First-principles data

Within r2SCAN+rVV10, Sn_6 cluster on clean Si-Co-Si-trilayer-terminated CoSi₂(111) (lowest flat-lying form) is found to have a smallest Sn-Sn separation within the cluster of 3.07 Å, a minimum distance to surface Co atoms of 2.69 Å, a net Bader charge of the cluster of 1.75 e, a net Hirshfeld spin moment of the cluster of 0.0 Bohr magnetons and an adhesion energy relative to the free cluster frozen in its supported geometry (positive = bound) of 13.77 eV.

A Ga atom (neighbours O at 1.82, 1.84, 1.88 and 1.88 Å; nearest metal In at 3.26 Å; 2.66 Å from the defect) at interstitial H (charge +1; as a hydroxyl; nearest metals Ga at 2.3 Å, Zn at 2.5 Å, Ga at 2.7 Å, In at 2.7 Å and Ga at 3.0 Å) in a-InGaZnO (In:Ga:Zn = 3:2:1) was studied in r2SCAN (remark: such values missed their lab check; a learned potential made the glass), where its ⁷¹Ga QCC (C_Q) equals 16.0 MHz and its η_Q equals 0.62.

An In atom (bonded to 5 O at 2.07 to 2.34 Å) in amorphous In-Zn oxide (In:Zn = 2:1) (defect-free, quenched sample 8) was studied in LAK on r2SCAN geometries (remark: such values missed their lab check, which had only other elements; a learned potential made the glass), where its C_Q(¹¹⁵In) equals -237 MHz.

Within r2SCAN, InAs (space group F4̄3m) (in biaxial tension in (100), equal strains in the plane, free along its normal) is found to have a mean in-plane Cauchy stress at a biaxial strain of 22% of -1.99 GPa.

Within r2SCAN, the recoil ejection of AlF2 from the surface of fluorinated α-Al2O3(0001), with 15.3 bridging F per nm², then modified (O replaced by 2 F: 1.5 per nm²) (kick along the outward normal to the group AlF2 as a whole, which has 3 Al-F bonds to the surface and whose Al lies 1.10 Å below the highest atom, 1.37 nm² cell at 0 K) (remark: not checked against measurements) is found to have an energy to remove a neutral AlF₂ fragment to infinity without any relaxation of 8.58 eV.

the decomposition of CH₃OH* to CH₃O* + H* over Mo(321) in the presence of coadsorbed cyclopentadienyl (Cp) at 2.4 nm⁻² (1.67 nm² cell) was studied in optB88-vdW//rev-vdW-DF2 (remark: the same calculation in rev-vdW-DF2 missed its lab check on clean surfaces' barriers; the layer has a lower arrangement that the search missed), where its reaction barrier measured from the adsorbed reactant equals 0.27 eV and its reverse barrier height, E_b,rev, from products at infinite separation on the surface equals 1.98 eV.

Within LDA, sodium-doped HfO₂ in the polar Pca2_1 phase, Na on 6.25% of cation sites with compensating V_O on 4.69% of O sites (stress-free, one quasi-random Hf30Na2O61 cell, lowest unconstrained path found for polarization reversal in 32 formula units) (remark: not checked against measurements; the path passes a structure below both polar states) is found to have a ferroelectric switching barrier of 10.2 meV per formula unit.

Within r2SCAN, Mn migration by the vacancy mechanism in Mo3Si (space group Pm-3n) (on Mo's site, paired with a vacancy of Mo) (remark: not checked against measurements; an upper bound; activation energies built on it missed their lab check) is found to have a migration barrier in all three dimensions of 2.75 eV and an E_saddle,max (solute hops) − E_min (solute–vacancy pair) of 2.01 eV.